{"compound": "GaScLi₂Te₄", "space_group": "#82", "method": "AM05", "volume [Å3/atom]": 32.3}